amorphous phase of In-Ga-Zn-O with 2:2:1 cation stoichiometry, O atom (bonded to 3 In at 2.04 to 2.13 Å), pristine, quenched model 5 | HSE06 on r2SCAN geometries (remark: such values missed their lab check; a learned potential made the glass) | quadrupole coupling C_Q of ¹⁷O: 5.16 MHz
gas-phase ligand-exchange reaction WCl₅ + SiH(CH₃)₃ → WHCl₄ + SiCl(CH₃)₃ | ωB97X-D3(BJ) | reaction entropy at 298 K and 1 bar: 20.1 J/(mol K) | zero-point contribution to the reaction enthalpy: 1.0 kJ/mol
Ru₂Si (Pnma, #62), freestanding [001]-oriented nanowire, 0.45 nm in diameter,, 9 atoms per unit cell, composition Ru₆Si₃ | DFT (r2SCAN) (remark: partly reconstructed from the ideal cut; magnetic here, unlike the bulk, perhaps spuriously; a lower magnetic state may have been missed) | density of states at the Fermi level (broadened, with the Fermi level inside its gap): 0.105 states/(eV atom)
the gas-phase dissociation ZrCp(NMe2)3⁻ → ZrCp(NMe2)2⁻ + NMe2 | ωB97M-V//ωB97X-D3(BJ) (remark: not checked against measurements; a ground state's spin is unsure; the ion is at best metastable) | dissociation energy at 0 K: 3.37 eV
amorphous form of InGaZnO₄, O atom (bonded to 1 Ga and 2 Zn; 2.92 Å from the defect) at interstitial H (charge -1; as H on metal; nearest metals Zn at 1.7 Å, Zn at 1.7 Å, Ga at 2.8 Å, Zn at 3.4 Å and Ga at 3.5 Å) | LAK on r2SCAN geometries (remark: such values missed their lab check; a learned potential made the glass; usually not the lowest form at this charge; includes a lasting rearrangement of the glass) | quadrupole coupling C_Q of ¹⁷O: 2.44 MHz
reaction Ru(C2H5)Cp(CO)* → Ru(C2H5)(CO)* + (Cp)* on Ru(10-15) | optB88-vdW//rev-vdW-DF2 (remark: this method puts whole depositions too far uphill) | reaction energy (each species adsorbed separately): -0.34 eV
bare α-Al2O3(0001), surface Al atom (bonded to 5 O; 1.5 Å below the adsorbate-free surface's top heavy atom) beside intact adsorbed MoF6, coverage 0.73 per nm² | r2SCAN on r2SCAN+rVV10 geometries (remark: partly dissociated, with a bond stretched by over 18%; at best metastable, as a reacted form is lower; a bond of the surface opens) | Bader charge of Al (ground state): 2.50 e | Bader charge of Al (with the core hole, counting its charge): 2.95 e
reaction in which H₂PO₄⁻ helps water split the Si–N bond of the silicon nitride model fragment Si(NH₂)₂(OH)-NHSiH₃ in an aqueous medium, 3 additional explicit water molecules, 1 M etchant, associative pathway, not the lowest path found | ωB97M-V/SMD//B3LYP-D4 (remark: this method missed its lab check; ωB97M-V's Si-N barriers are far below those from measured etch rates) | Gibbs energy barrier at 25 °C (largest rise from the reactants or any minimum reached first): 41.8 kJ/mol